Simulation summary

1. reaction Ir(MeCp)(cod)* → Ir(cyclo[C(CH2)CHCHCHCH])(cod)* + H* on Ir(111) precovered with 3.7 NH per nm², 1.61 nm² cell, cod: 1,5-cyclooctadiene: RPBE//rev-vdW-DF2 (remark: the layer has a lower arrangement that the search missed; the search may have missed a lower arrangement of the layer; it binds differently on the clean surface) coverage-induced shift of the transition-state energy from its clean-surface value, both relative to the gas phase 0.92 eV
2. a-In–Ga–Zn–O with cation ratio In:Ga:Zn = 2:1:3, O atom (bonded to 1 In and 4 Zn; 3.39 Å from the defect) at interstitial H (charge -1; as a hydroxyl; nearest metals Zn at 2.3 Å, Zn at 2.3 Å, Zn at 2.5 Å, Zn at 2.6 Å and Zn at 2.8 Å): DFT (r2SCAN) (remark: not checked against measurements; a learned potential made the glass; metals trap two of the electrons, and in HSE06 such forms are almost never as stable as charge +1; includes a lasting rearrangement of the glass; without the cell's charged background, about 0.2 eV higher per unit of positive charge; with the core hole its sign may differ) O 1s binding energy shift without final-state effects, relative to the O average in the defect-free film 0.44 eV, initial-state contribution to the O 1s binding energy shift, referenced to the same atom with no defect present -0.33 eV
3. reactant complex of the gas-phase ligand exchange Mo(CH2CHCH2)Cp(CO)2 + Al(CH3)3 → Mo(CH3)Cp(CO)2 + Al(CH2CHCH2)(CH3)2, singlet state: PW6B95-D3(BJ)//ωB97X-D3(BJ) (remark: not checked against measurements) enthalpy change from the free reactants at 298 K -26.9 kJ mol⁻¹
4. alpha-gallium(III) nitride, S_N–Be_Ga complex, charge 0, Cs symmetry, local vibrational mode: the 2nd highest of 5, in a phonon gap: HSE06 at r2SCAN's lattice (remark: its lab check passed, but had no case like this) harmonic frequency ω 461 cm-1
5. a-In–Ga–Zn–O with cation ratio In:Ga:Zn = 1:2:1, Ga atom (bonded to 4 O; 3.98 Å from the defect) at interstitial H (charge -1; as H on metal; nearest metals Ga at 1.6 Å, In at 2.1 Å, Zn at 2.9 Å, Zn at 3.4 Å and Zn at 3.4 Å): HSE06 on r2SCAN geometries (remark: such values missed their lab check; a learned potential made the glass; usually not the lowest form at this charge; includes a lasting rearrangement of the glass) ⁷¹Ga quadrupolar coupling constant C_Q 14.3 MHz
6. SiO2 on GaN(1-100), O atom (bonded to 1 H at 0.97 Å, 1 Si at 1.67 Å and 1 Ga at 2.05 Å; bonded to the added H; 1.0 Å into the amorphous SiO2 from the interface) at an N vacancy with added 2 H (charge +3; 0.3 Å into the amorphous SiO2 from the interface) in a stack: PBEsol ΔSCF on HSE06 geometries (remark: atoms' shifts narrowly missed their lab check; one small model of the interface; atoms move off their sites; the passivant doesn't stay bonded at the defect; a lower structure may be missing) O 1s XPS peak shift toward higher binding energy from the average position inside the amorphous SiO₂ before the defect is introduced 2.97 eV, O 1s initial-state shift with respect to the average binding energy in the interior of the amorphous SiO₂ without the defect 3.55 eV, final-state relaxation component of the oxygen 1s photoemission shift from the average line inside the amorphous SiO₂ before the defect is introduced -0.58 eV
7. cobalt metal (space group Fm-3m, #225), (112) slab, stepped surface with (111) terraces, unreconstructed: DFT (PBEsol) (remark: not checked against measurements) electron work function 4.66 eV; vs experiment: Co (fcc, Fm-3m): work function 5 eV
8. tetragonal germanium oxide, Si_Ge–Al_Ge complex, lowest formation energy configuration for each q: hybrid DFT (HSE06) (remark: its two charges lie on unlike sites or axes; not checked against measurements) (−1/0) defect level above the top of the valence band 0.39 eV, pressure derivative of the (0/-1) level position above the valence-band maximum -5 meV/GPa, d[EC − ε(0/-1)]/dP 58 meV/GPa
9. surface step Si(CH₃)(CHCH₂)* → SiCHCH₂* + CH₃* on aluminum/copper-terminated θ-CuAl₂(101): optB88-vdW//rev-vdW-DF2 (remark: not checked against measurements; the surface itself rearranges) reaction energy with each species adsorbed separately 0.18 eV
10. hydroxylated alpha-phase Al₂O₃ (0001) with 15.3 × 10¹⁴ bridging OH groups per cm², C atom (in a molecule with no bond to the surface; bonded to H, 2 C and Ru; one of 8 alike) of intact adsorbed Ru(EtCp)2, adsorbed at a surface density of 0.73 × 10¹⁴ per cm²: PBEsol ΔSCF on r2SCAN+rVV10 geometries (remark: its lab check passed, but had no case like this) C 1s core-level binding energy (CLBE, from the surface's pre-adsorption vacuum level, aligned to one measured peak) 288.98 eV
11. Ni₂Al₃ (space group P-3m1, #164), interstitial bromine diffusion, ground state Br on an Ni site with that Ni atom ejected, highest saddle for diffusion in the (001) plane, Br coordinated by 8 Al and 5 Ni: DFT (r2SCAN) Br Bader charge -1.13 e, bromine atomic volume V from Bader partitioning 19.7 Å^3
12. complex of CoClI with SiH₂ClI formed when CoCl₂ and SiH₂I₂ exchange ligands in the gas phase, multiplicity = 4: ωB97X-D3(BJ) Co–Cl distance (bond broken in the reaction) 5.61 angstrom, Co-Cl Mayer bond order (bond broken by the reaction) 0.00, Si–I distance (bond broken in the reaction) 5.97 angstrom, Si-I Mayer bond order (bond broken by the reaction) 0.00, cobalt–iodine distance for the bond that the reaction forms 2.45 angstrom, Mayer bond order (MBO) of the Co–I bond created during the reaction 1.14
13. InGaZnO₄ in the amorphous phase, Zn atom (bonded to 4 O; 3.79 Å from the defect) at an O vacancy with one H 4.0 Å away (charge -1; as H on metal; the missing O was bonded to 1 In, 1 Ga and 1 Zn; the metals nearest to the vacant site are Ga at 1.4 Å, In at 1.7 Å, Zn at 2.2 Å, Zn at 3.3 Å and In at 3.5 Å): LAK on r2SCAN geometries (remark: such values missed their lab check; a learned potential made the glass; metals trap two of the electrons, and in HSE06 such forms are almost never as stable as charge +1) electric quadrupole interaction constant C_Q(⁶⁷Zn) 17.8 MHz
14. indium gallium oxide (amorphous, 2 In per 1 Ga), O atom (neighbours Ga at 1.87 Å (which has 4 O), Ga at 1.88 Å (4 O), In at 2.15 Å (5 O); 1.97 Å from the defect) at an O vacancy (charge 0; the missing O was bonded to 3 In and 1 Ga; nearest metals In at 1.7 Å, In at 2.0 Å, Ga at 2.2 Å, In at 2.7 Å and Ga at 3.3 Å), spectrum broadened by 1 eV, photon energies calibrated using the experimental ZnO peak: LAK with a full core hole on r2SCAN geometries (remark: not checked against measurements; a learned potential made the glass; includes a lasting rearrangement of the glass) O K-edge XAS peak cross-section (1st of 2 peaks) 1.44 Mb, oxygen K-edge photoabsorption cross section at peak 2 of 2 0.57 Mb
15. Si₃₀B₈O₇₂ glass (a borosilicate with cation ratio B:Si = 4:15), one CO2 molecule, at one cell's bottleneck, in a ring of 7 Si, 3 B and 10 O atoms, centred 2.44 Å from the nearest atom of the undisturbed glass, closest contact C to O 2.69 Å: transition-state theory on r2SCAN+rVV10 (remark: not checked against measurements; the glass is a bond-switching model; may hold only below about 10^4 Pa; uncertain by an order of magnitude or more; a real film may be far more permeable) base-10 logarithm of the gas permeability of that cell in mol/(m·s·Pa) at 25 °C in the dilute limit -18.0
16. zinc-blende GeSi, Ptᵢ center, ordered structure, neutral defects at 1 × 10²⁰ cm⁻³, 300 K, RTA: PBEsol (partly with r2SCAN force constants) + T-matrix and Boltzmann transport (remark: the same calculation in r2SCAN missed its lab check; may not be converged in the phonon mesh; from a small supercell, whose images affect the defect strongly; the real, disordered material conducts heat much less well; rough, as an atom is too loosely held to be harmonic) vibrational frequency below which modes carry 50% of the phonon heat flux 1.2 THz, mean free path below which phonons carry 50% of the heat 390 nm
17. gallium zinc oxide (amorphous, 1 Ga per 1 Zn), Zn atom (bonded to 3 O and 1 H; to 4 O without the defect; 1.67 Å from the defect) at an O vacancy holding one H (charge +1; as H on metal; the missing O was bonded to 2 Ga and 1 Zn; nearest metals Ga at 1.5 Å, Ga at 2.1 Å, Zn at 2.3 Å, Ga at 3.3 Å and Ga at 3.4 Å): LAK on r2SCAN geometries (remark: such values missed their lab check; a learned potential made the glass) electric quadrupole interaction constant C_Q(⁶⁷Zn) -23.6 MHz
18. hydroxylated m-ZrO₂(-111) surface at a bridging OH coverage of 4.5 nm⁻², band of the Hf-O stretch of O bonded to Hf and two Zr (one mode per cell) at the reacting site after the step O-H* + HfCl4 → O-HfCl3* + HCl, simulation cell of 1.3 nm²: DFT (PBEsol) (remark: not checked against measurements; the product may have lower forms; rough, from few k-points) IIR per cell (in-plane, x + y) 220 km/mol
19. θ_O = 0.5 ML on Mo(110), threefold hollow sites, (2×1), band of the rock of CH3 bonded to Si (the highest in wavenumber of 3 such; 3 modes per cell) at the reacting site after the step SiMe3(NMe2) → SiMe3* + NMe2*, simulation cell of 1.1 nm²: DFT (PBEsol) (remark: not checked against measurements; the product may have lower forms) infrared intensity per cell for polarization perpendicular to the surface 62 km/mol
20. amorphous SiO2 with 4.1 OH per nm², band of the Si-O stretch of OH bonded to Si (mixed with the antisymmetric Si-O stretch of O bonded to two Si; the lower in wavenumber of 2 such; 2 modes per cell) at the reacting site after the step O-H* + O-SiMe2(NMe2)* → (O)2SiMe2* + HNMe2 (earlier: SiMe2(NMe2)2 binds at O-H and loses NMe2 as HNMe2), 1.5 nm² cell: DFT (PBEsol) (remark: one small patch, and a learned potential made the glass; the product may have lower forms) ⟨d⟩ of the stretching bonds 1.620 angstrom
21. gas-phase dissociative ionization e⁻ + MoCl(NMe2) → MoCl + NMe2⁺ (rearranged) + 2 e⁻: CCSD(T)//ωB97X-D3(BJ) (remark: not checked against measurements) 0 K thermochemical threshold energy 8.89 eV
22. zinc-blende ZnS (space group F-43m, #216), V_Zn–Na_Zn complex, charge -1, atom: S with 1 S at 2.11 Å, 2 Zn at 2.40 Å and 1 Na at 2.61 Å, 2.0 Å from the defect: HSE06 ΔSCF on r2SCAN geometries (remark: such values missed their lab check, which had only other elements) S 2p core-level shift (CLS) referenced to the ideal bulk crystal 0.53 eV
23. initially bare Cu(100), after adsorbing 3.9 S per nm², 1.01 nm² cell: r2SCAN+rVV10 pre-modification mean Bader charge of surface Cu that becomes bonded to 1 added S -0.02 e, average Bader charge on surface Cu atoms with 1 added S, after surface modification 0.16 e, mean d(Cu–Cu) of intact back bonds, pre-modification, surface Cu receiving 1 added S 2.499 angstrom, average length of the unbroken Cu–Cu back bonds after surface modification, for surface Cu atoms with 1 added S attached 2.518 angstrom
24. hcp Ru(0001) / 4 atomic planes of W2N (fcc metal with ordered N in half of its octahedral holes)(001) / hcp Ru(0001) junction, stack listed bottom to top, 15:5:15 surface unit cells, maximum strain 2.4%, twist between close-packed rows of successive crystals 4° then 4°: RPBE (remark: the same calculation in r2SCAN missed its lab check; an idealized interface; a layer is distorted or partly rebuilt; a lower structure may exist) adhesion energy Wad between the bottom Ru and the W₂N film 3.96 J m-2
25. initially clean Au(111) after adsorption of 6.9 F atoms per nm², reaction F(g) → F(surface), cell area 0.87 nm²: rev-vdW-DF2//r2SCAN+rVV10 (remark: r2SCAN+rVV10 missed its lab check; a rebuilt layer, which a real surface needn't reach) average ΔE of reaction over the coverage range from zero to the present coverage -2.83 eV
26. (110) diamond surface with H coverage, reaction H* + H* → H2(g) (recombinative desorption) at two bonded surface atoms (C-H and C-H), surface supercell of 1.07 nm²: transition-state theory on r2SCAN+rVV10 (remark: this method missed its lab check on barriers; a spin crossing wasn't calculated; its electronic state is in doubt; the saddle may be that of another motion) base-10 logarithm of the barrier-crossing rate constant in s⁻¹ at 700 °C -4.6, base-10 logarithm of the barrier-crossing rate constant in s⁻¹ at 900 °C -1.1, base-10 logarithm of the barrier-crossing rate constant in s⁻¹ at 1100 °C 1.3
27. 3C-SiC (space group F-43m), Co on C's site, charge +2, 1 unpaired electron, Co relaxed off the site, like an interstitial beside a vacancy, no free-carrier scattering, 1e20 defects/cm³: HSE06 (partly with r2SCAN force constants) + T-matrix and Boltzmann transport (remark: the same calculation in r2SCAN missed its lab check on dopants that give free carriers; the defect's scattering is probably a little low; leaves out scattering by the defect's spin or reorientation; may not be converged in the phonon mesh; from a small supercell, whose images affect the defect strongly; rough, as a distortion around the defect is nearly unstable) lattice thermal conductivity κL at 200 K 175 W m⁻¹ K⁻¹, lattice thermal conductivity κL at 400 K 123 W m⁻¹ K⁻¹, lattice thermal conductivity κL at 600 K 96.9 W m⁻¹ K⁻¹
28. dissociation of adsorbed CH₃CH(CH₃)NCCH₃ into adsorbed CH₃CH(CH₂)NCCH₃ and H on the Co/Si-terminated CoSi₂(110) surface: r2SCAN+rVV10//rev-vdW-DF2 (remark: not checked against measurements) reaction energy with each species adsorbed separately 0.10 eV
29. amorphous Ta₂O₅ with 4.7 OH groups/nm², Hf atom (in C6H17HfN2O; bonded to 2 N and O, and to 2 O of the surface) of the adsorbed product of the step O-Hf(NEtMe)3* + H2O → O-Hf(NEtMe)2(OH)* + HNEtMe (earlier: Hf(NEtMe)4 binds at O-H and loses NEtMe as HNEtMe), adsorbed at a surface density of 0.79 × 10¹⁴ per cm²: HSE06 ΔSCF on r2SCAN+rVV10 geometries (remark: its lab check passed, but had no case like this; one small patch, and a learned potential made the glass; the surface is metastable, as it has a lower form; its calibration, in a metal, may not carry over; the product may have lower forms; less sure for a transition metal in a compound) Hf 4f7/2 core-level binding energy (CLBE, from the surface's pre-adsorption vacuum level, aligned to one measured peak) 20.45 eV
30. a-In–Ga–Zn–O with cation ratio In:Ga:Zn = 1:4:1, Ga atom (bonded to 4 O and 1 H; to 5 O without the defect; 1.82 Å from the defect) at an O vacancy holding one H (charge +1; as H on metal; the missing O was bonded to 3 Ga and 1 Zn; nearest metals Ga at 1.8 Å, Ga at 2.0 Å, Ga at 2.4 Å, Zn at 2.6 Å and Ga at 3.6 Å): HSE06 on r2SCAN geometries (remark: such values missed their lab check; a learned potential made the glass) ⁷¹Ga quadrupolar coupling constant C_Q 13.6 MHz
31. Pt (space group Fm-3m), He trapped at a vacancy, vacancies in equilibrium, under 1 bar of He, if no compound forms: DFT (r2SCAN) (remark: not checked against measurements; run without spin, though r2SCAN would give the crystal moments) log10 of the helium solubility (atoms per host atom) at 100 °C -31.1, log10 of the helium solubility (atoms per host atom) at 400 °C -20.0, log10 of the helium solubility (atoms per host atom) at 800 °C -14.8
32. indium gallium oxide (amorphous, 1 In per 2 Ga), O atom (bonded to 3 Ga; 3.18 Å from the defect) at interstitial H (charge +1; as a hydroxyl; nearest metals Ga at 2.2 Å, Ga at 2.4 Å, Ga at 2.5 Å, In at 2.9 Å and Ga at 3.3 Å): DFT (r2SCAN) (remark: not checked against measurements; a learned potential made the glass; without the cell's charged background, about 0.2 eV higher per unit of positive charge; with the core hole its sign may differ) O 1s binding energy shift without final-state effects, relative to the O average in the defect-free film 0.11 eV, initial-state contribution to the O 1s binding energy shift, referenced to the same atom with no defect present -0.20 eV